First-principles data

## CaMg2P2O8 (R-3)
r2SCAN results
mean atomic volume: 10.6 Å³/atom